First-principles data

a Si dangling bond (backed by two C and one N) near the interface of nitrided SiO2 on 4H-SiC(11-20), 0.6 Å into the 4H-SiC from interface 2, total charge 0, reaction: Si-H + HF → Si-F + H2 by HSE (remark: one path at one site in one model; not checked against measurements) -> energy of the initial state relative to the neutral passivated site alone and HF in the gas 0.73 eV, energy of the transition state relative to the neutral passivated site alone and HF in the gas 2.12 eV, energy of the final state relative to the neutral passivated site alone and HF in the gas 0.12 eV, reaction energy from separated reactants to separated products -1.15 eV
a Si dangling bond (backed by three N) near the interface of Si3N4 on the polar faces of GaN, 5.1 Å into the amorphous Si3N4 from interface 2, the N face, (000-1), of GaN against Si3N4, total charge 0, reaction: Si-H + HF → Si-F + H2 by HISS (remark: one path at one site in one model; not checked against measurements) -> energy of the initial state relative to the neutral passivated site alone and HF in the gas 0.14 eV, energy of the transition state relative to the neutral passivated site alone and HF in the gas 2.03 eV, energy of the final state relative to the neutral passivated site alone and HF in the gas 1.17 eV, reaction energy from separated reactants to separated products -1.16 eV